Simulation summary

According to DFT (r2SCAN), a gold substitutional on silver (Au_Ag) in SrAg2Al5 in Immm (1-in-8 replacement) has a lattice constant a of 4.176 Å, a lattice constant b of 7.492 Å, a lattice constant c of 10.11 Å, a mean distance from the doped site to its 7 nearest neighbours of 2.646 Å and a change in volume per atom of -0.236 %. According to DFT (r2SCAN), a gallium substitutional on tin (Ga_Sn) (site 4 of 5) in Sn7Ge2Si7 in P2 (1-in-14 replacement) has a lattice constant a of 5.913 Å, a lattice constant b of 5.967 Å, a lattice constant c of 11.84 Å, a mean distance from the doped site to its 4 nearest neighbours of 2.432 Å and a change in volume per atom of -1.450 %.